We ran r2SCAN meta-GGA on an O atom (bonded to 2 In and 2 Ga; to 1 In and 2 Ga without the defect; 3.42 Å from the defect) at interstitial H (charge -1; as a hydroxyl; nearest metals Ga at 2.4 Å, In at 2.6 Å, Ga at 2.7 Å, Zn at 2.8 Å and In at 3.3 Å) in amorphous InGaZnO4 (remark: not checked against measurements; a learned potential made the glass; it may ionize in a larger cell; metals trap two of the electrons, and in HSE06 such forms are almost never as stable as charge +1; without the cell's charged background, about 0.2 eV higher per unit of positive charge; with the core hole its sign may differ) and found that its ΔE_B(O 1s, initial state) with respect to the pristine-film O average is 0.34 eV and its defect-induced initial-state shift in the O 1s binding energy of the same atom is 0.34 eV.